r²SCAN+rVV10 run on otherwise clean Si(001)-(2×1) surface, reaction SnH2* → SnH* + H* (decomposition of an adsorbed fragment; the group's H moves to a surface Si atom that is bonded to its site) bridging neighbouring atoms of two dimers in one row (Si and Si), A = 2.36 nm² per surface cell (remark: a state with two lone dangling bonds may have a lower, spin-polarized form) finished: zero-point energy correction to the reaction energy = 0.02 eV